DFT results

When copper(II) bromide [C2/m] is calculated with r2SCAN+rVV10 shifted to the HSE06 gap, the computed E$_{onset}$ − E$_g$ is 0.09 eV, the absorption threshold for vertical transitions at α = 10 μm⁻¹ is 2.14 eV, the optical absorption coefficient for vertical transitions at a wavelength of 589 nm is 3.2 per μm and the photovoltaic efficiency limit of a 0.5 μm film from direct optical transitions is 19.7 %.
We ran r2SCAN shifted to the HSE06 gap on Nb$_3$BaO$_7$N [Cm] and found that its computed E$_{onset}$ − E$_g$ is 0.15 eV, its absorption threshold for vertical transitions at α = 10 μm⁻¹ is 3.92 eV, its optical absorption coefficient for vertical transitions at a wavelength of 589 nm is 0.00 per μm and its photovoltaic efficiency limit of a 0.5 μm film from direct optical transitions is 6.5 %.
We ran r2SCAN+U shifted to the HSE06 gap on Fe$_{22}$Ca$_2$O$_{33}$ [P1] and found that its computed E$_{onset}$ − E$_g$ is 0.37 eV, its absorption threshold for vertical transitions at α = 10 μm⁻¹ is 2.95 eV, its optical absorption coefficient for vertical transitions at a wavelength of 589 nm is 1.4 per μm and its photovoltaic efficiency limit of a 0.5 μm film from direct optical transitions is 20.8 %.
When BaPtS6 [P-1] is calculated with r2SCAN+rVV10 shifted to the HSE06 gap, the computed E$_{onset}$ − E$_g$ is 0.11 eV, the absorption threshold for vertical transitions at α = 10 μm⁻¹ is 2.72 eV, the optical absorption coefficient for vertical transitions at a wavelength of 589 nm is 0.00 per μm and the photovoltaic efficiency limit of a 0.5 μm film from direct optical transitions is 13.2 %.
We ran r2SCAN+U shifted to the HSE06 gap on FeTi$_2$P$_3$O$_{12}$ [R$\bar{3}$c] and found that its computed E$_{onset}$ − E$_g$ is 0.03 eV, its absorption threshold for vertical transitions at α = 10 μm⁻¹ is 0.54 eV, its optical absorption coefficient for vertical transitions at a wavelength of 589 nm is 0.00 per μm and its photovoltaic efficiency limit of a 0.5 μm film from direct optical transitions is 4.0 %.
When RhBa$_8$As$_3$Br$_4$ [R$\bar{3}$m] is calculated with r2SCAN+rVV10 shifted to the HSE06 gap, the computed E$_{onset}$ − E$_g$ is 0.16 eV, the absorption threshold for vertical transitions at α = 10 μm⁻¹ is 2.18 eV, the optical absorption coefficient for vertical transitions at a wavelength of 589 nm is 2.1 per μm and the photovoltaic efficiency limit of a 0.5 μm film from direct optical transitions is 19.7 %.
We ran r2SCAN+rVV10 shifted to the HSE06 gap on MnBiSe$_2$Cl [C2/m] and found that its computed E$_{onset}$ − E$_g$ is 0.32 eV, its absorption threshold for vertical transitions at α = 10 μm⁻¹ is 2.55 eV, its optical absorption coefficient for vertical transitions at a wavelength of 589 nm is 0.22 per μm and its photovoltaic efficiency limit of a 0.5 μm film from direct optical transitions is 15.8 %.
When Bi$_2$Ca$_2$Sr$_2$S [I4/mmm] is calculated with r2SCAN shifted to the HSE06 gap + SOC, the computed E$_{onset}$ − E$_g$ is 0.10 eV, the absorption threshold for vertical transitions at α = 10 μm⁻¹ is 1.50 eV, the optical absorption coefficient for vertical transitions at a wavelength of 589 nm is 22 per μm and the photovoltaic efficiency limit of a 0.5 μm film from direct optical transitions is 24.6 %.